tetragonal Zr2MgSc3 (P4/mmm)
functional: r2SCAN
plasma frequency: 3.08 eV
rms Fermi velocity: 2.77 ×10⁵ m/s
resistivity times mean free path: 15.8 ×10⁻¹⁶ Ω m²
lowest plasma frequency: 2.00 eV
highest plasma frequency: 3.50 eV
resistivity times mean free path along best axis: 12.6 ×10⁻¹⁶ Ω m²

Cm3Os2O10 (P-1)
functional: r2SCAN
plasma frequency: 0.37 eV
rms Fermi velocity: 1.35 ×10⁵ m/s
resistivity times mean free path: 541 ×10⁻¹⁶ Ω m²
lowest plasma frequency: 0.09 eV
highest plasma frequency: 0.54 eV
resistivity times mean free path along best axis: 268 ×10⁻¹⁶ Ω m²

tetragonal Zn2AuHf (P4/mmm)
functional: r2SCAN
plasma frequency: 6.35 eV
rms Fermi velocity: 6.65 ×10⁵ m/s
resistivity times mean free path: 8.64 ×10⁻¹⁶ Ω m²
lowest plasma frequency: 4.76 eV
highest plasma frequency: 7.00 eV
resistivity times mean free path along best axis: 7.12 ×10⁻¹⁶ Ω m²

full-Heusler Ru2CrAl (Fm-3m)
functional: r2SCAN
plasma frequency: 2.59 eV
rms Fermi velocity: 2.24 ×10⁵ m/s
resistivity times mean free path: 18.4 ×10⁻¹⁶ Ω m²

Co4GaAl3 (Pmmm)
functional: r2SCAN
plasma frequency: 4.05 eV
rms Fermi velocity: 6.14 ×10⁵ m/s
resistivity times mean free path: 20.0 ×10⁻¹⁶ Ω m²
lowest plasma frequency: 3.61 eV
highest plasma frequency: 4.52 eV
resistivity times mean free path along best axis: 15.5 ×10⁻¹⁶ Ω m²

rhombohedral AuNiSe2 (R-3m)
functional: r2SCAN
plasma frequency: 2.74 eV
rms Fermi velocity: 4.55 ×10⁵ m/s
resistivity times mean free path: 32.0 ×10⁻¹⁶ Ω m²
lowest plasma frequency: 1.17 eV
highest plasma frequency: 3.25 eV
resistivity times mean free path along best axis: 23.3 ×10⁻¹⁶ Ω m²

orthorhombic MnVGe (Pnma)
functional: r2SCAN
plasma frequency: 1.61 eV
rms Fermi velocity: 2.15 ×10⁵ m/s
resistivity times mean free path: 42.7 ×10⁻¹⁶ Ω m²
lowest plasma frequency: 1.49 eV
highest plasma frequency: 1.68 eV
resistivity times mean free path along best axis: 39.9 ×10⁻¹⁶ Ω m²

Y6Ru5Zn (Immm)
functional: r2SCAN
plasma frequency: 4.34 eV
rms Fermi velocity: 5.44 ×10⁵ m/s
resistivity times mean free path: 15.1 ×10⁻¹⁶ Ω m²
lowest plasma frequency: 4.22 eV
highest plasma frequency: 4.49 eV
resistivity times mean free path along best axis: 13.8 ×10⁻¹⁶ Ω m²

tetragonal CoFe2Mn (I4/mmm)
functional: r2SCAN
plasma frequency: 4.77 eV
rms Fermi velocity: 4.42 ×10⁵ m/s
resistivity times mean free path: 10.1 ×10⁻¹⁶ Ω m²
lowest plasma frequency: 4.52 eV
highest plasma frequency: 4.90 eV
resistivity times mean free path along best axis: 9.29 ×10⁻¹⁶ Ω m²

monoclinic Zn4Au2Pd3 (C2/m)
functional: r2SCAN
plasma frequency: 7.01 eV
rms Fermi velocity: 10.3 ×10⁵ m/s
resistivity times mean free path: 10.7 ×10⁻¹⁶ Ω m²
lowest plasma frequency: 6.26 eV
highest plasma frequency: 7.74 eV
resistivity times mean free path along best axis: 9.02 ×10⁻¹⁶ Ω m²

cubic GaCrRu2 (Fm-3m)
functional: r2SCAN
plasma frequency: 3.23 eV
rms Fermi velocity: 1.80 ×10⁵ m/s
resistivity times mean free path: 10.5 ×10⁻¹⁶ Ω m²

TiWB (Cmcm)
functional: r2SCAN
plasma frequency: 4.69 eV
rms Fermi velocity: 4.83 ×10⁵ m/s
resistivity times mean free path: 11.4 ×10⁻¹⁶ Ω m²
lowest plasma frequency: 3.02 eV
highest plasma frequency: 5.81 eV
resistivity times mean free path along best axis: 7.60 ×10⁻¹⁶ Ω m²

trigonal CoFe (P-3m1)
functional: r2SCAN
plasma frequency: 6.53 eV
rms Fermi velocity: 6.55 ×10⁵ m/s
resistivity times mean free path: 10.2 ×10⁻¹⁶ Ω m²
lowest plasma frequency: 6.43 eV
highest plasma frequency: 6.58 eV
resistivity times mean free path along best axis: 9.70 ×10⁻¹⁶ Ω m²

La5Au4In (P4/mmm)
functional: r2SCAN
plasma frequency: 4.21 eV
rms Fermi velocity: 5.26 ×10⁵ m/s
resistivity times mean free path: 15.9 ×10⁻¹⁶ Ω m²
lowest plasma frequency: 4.04 eV
highest plasma frequency: 4.29 eV
resistivity times mean free path along best axis: 15.3 ×10⁻¹⁶ Ω m²

monoclinic SnY4TeSe2 (P2/m)
functional: r2SCAN+rVV10
plasma frequency: 3.68 eV
rms Fermi velocity: 6.27 ×10⁵ m/s
resistivity times mean free path: 23.8 ×10⁻¹⁶ Ω m²
lowest plasma frequency: 3.47 eV
highest plasma frequency: 3.94 eV
resistivity times mean free path along best axis: 21.7 ×10⁻¹⁶ Ω m²

tetragonal ZnAuAg2 (P4/mmm)
functional: r2SCAN
plasma frequency: 8.32 eV
rms Fermi velocity: 12.8 ×10⁵ m/s
resistivity times mean free path: 9.34 ×10⁻¹⁶ Ω m²
lowest plasma frequency: 8.25 eV
highest plasma frequency: 8.36 eV
resistivity times mean free path along best axis: 9.24 ×10⁻¹⁶ Ω m²